{"formula": "Sc7P3", "sg": "P63mc", "xc": "WC", "density of states within about 0.4 eV of the Fermi level [states/eV per atom]": 1.020}
{"formula": "Ru3PtZn", "sg": "C2/c", "xc": "HSE06 hybrid DFT", "density of states within about 0.4 eV of the Fermi level [states/eV per atom]": 0.642}
{"formula": "NbV3S12", "sg": "P1", "xc": "rev-vdW-DF2", "density of states within about 0.4 eV of the Fermi level [states/eV per atom]": 0.375, "spin polarisation near the Fermi level [%]": 8.61, "largest spin moment on one atom [μB]": 0.570}
{"formula": "Sr2CoOsO6", "sg": "I4/m", "case": "neutral Co-on-Os antisite, 40-atom cell", "xc": "DFT (PBEsol)", "remark": "doubtful", "density of states within about 0.4 eV of the Fermi level [states/eV per atom]": 0.679, "spin polarisation near the Fermi level [%]": -52.39, "net spin moment of the cell [μB]": 9.046, "largest spin moment on one atom [μB]": 2.484}
{"formula": "CrB2", "sg": "P63/mmc", "case": "neutral B vacancy (VB) (site 2 of 3), 48-atom cell", "xc": "HSE06 hybrid DFT", "density of states within about 0.4 eV of the Fermi level [states/eV per atom]": 0.277}
{"formula": "MnCoAl2", "sg": "Fm-3m", "case": "neutral Al vacancy (VAl), 32-atom cell", "xc": "DFT (PBEsol)", "remark": "doubtful", "density of states within about 0.4 eV of the Fermi level [states/eV per atom]": 0.791, "spin polarisation near the Fermi level [%]": 18.91, "net spin moment of the cell [μB]": 10.46, "largest spin moment on one atom [μB]": 2.735}
{"formula": "Ca2Ir3ZnGa4", "sg": "P-4m2", "case": "Hg incorporated on the Ga sublattice (HgGa) (site 2 of 3), 1 in 16", "xc": "HSE06 hybrid DFT", "density of states within about 0.4 eV of the Fermi level [states/eV per atom]": 0.365}
{"formula": "BaAu2InBi", "sg": "I-4m2", "xc": "DFT (PBEsol)", "density of states within about 0.4 eV of the Fermi level [states/eV per atom]": 0.466}